DFT results

When Sc(TeO3)F in Pnna (at 600 K) is calculated with DFT-r2SCAN, the a-axis κph within one 100 nm crystallite is 1.6 W/(m·K), the b-axis lattice thermal conductivity of a single 100 nm grain is 1.4 W/(m·K) and the c-axis κph within one 100 nm crystallite is 1.8 W/(m·K).
We ran r²SCAN+rVV10 and r²SCAN on beta-indium(III) iodate and found that its wavenumber of the most intense infrared band is 704 cm^-1, its integrated IR intensity (strongest peak) is 2155 km/mol, its total infrared absorption intensity is 7864 km/mol and its frequency of the highest polar LO mode is 846 cm^-1.